- NaCaLaBr6 (P312): AM05 formation energy -2.1 eV per atom
- indium gallium gold antimonide In2Ga3AuSb6 (P3m1): PBE+D3(BJ) (remark: doubtful: it includes the strain energy of another functional's geometry) formation energy 0.0 eV per atom
- ordered Mo0.5W0.5S2 (P-6m2): GGA-PBE (remark: doubtful: it includes the strain energy of another functional's geometry) formation energy -0.9 eV per atom
- Pt2Ni3Ge2Si3 (P3m1): GGA-PBEsol formation energy -0.1 eV per atom
- barium lead zirconium oxide BaPbZr2O6 (P4mm): MS2 formation energy -3.1 eV per atom
- gamma-Fe2SiO4: LDA (remark: doubtful: it includes the strain energy of another functional's geometry) formation energy -2.0 eV per atom; vs experimental value: formation enthalpy = -1471.5 kJ/mol, or -2.1787 eV/atom (γ, spinel, 298 K, evaluated from phase equilibrium and calorimetric data)
- ordered LuGa0.5Al0.5O3 (C2/m): GGA-PBEsol formation energy -3.1 eV per atom
- AgBiSCl2 (Cmcm): PBE+D3(BJ) formation energy -0.7 eV per atom
- ordered Ta0.5Nb0.5Ge2 (P2): PET-MAD-S 1.6 (machine-learned potential) formation energy -0.3 eV per atom
- ordered W0.5Mo0.5Se0.25Te1.75 (P3m1): LDA (remark: doubtful: it includes the strain energy of another functional's geometry) formation energy -0.2 eV per atom
- Sr2SnZrS2O4 (I4/m): LDA formation energy -2.5 eV per atom
- yttrium lutetium fluoride YLuF6 (P2/m): optB88-vdW formation energy -4.3 eV per atom
- BiSeS (C2/m): PET-OMat-S+D3(BJ) (machine-learned potential) formation energy -0.4 eV per atom
- HfGeSi2O8 (I-4m2): GGA-PBE (remark: doubtful: it includes the strain energy of another functional's geometry) formation energy -2.4 eV per atom
- ordered Ga0.8Al0.2P0.4As0.6 (R3m): r2SCAN+rVV10 (remark: doubtful: it includes the strain energy of another functional's geometry) formation energy -0.5 eV per atom
- ordered Hg0.8Mg0.2Se0.2Te0.8 (I-4): rev-vdW-DF2 (remark: doubtful: it includes the strain energy of another functional's geometry) formation energy -0.2 eV per atom
- monoclinic GaInO3: GGA-PBEsol formation energy -1.8 eV per atom
- V6BiSb (P-6m2): PET-OMat-S (machine-learned potential) formation energy 0.0 eV per atom
- tungsten molybdenum rhenium sulfide W2MoReS8 (Pm): LDA formation energy -0.9 eV per atom
- FePtNi2 intermetallic (Pmma): RPBE (remark: doubtful: it includes the strain energy of another functional's geometry) formation energy -0.1 eV per atom
- hafnium platinum silicide HfPtSi (F-43m): r²SCAN formation energy -1.1 eV per atom
- GaAlNP (Pmm2): GGA-PBE formation energy -0.5 eV per atom
- A15 Nb3Si: GGA-PBEsol formation energy -0.4 eV per atom
- tin carbide Sn2C3 (R-3m): rev-vdW-DF2 (remark: doubtful: it includes the strain energy of another functional's geometry) formation energy 1.0 eV per atom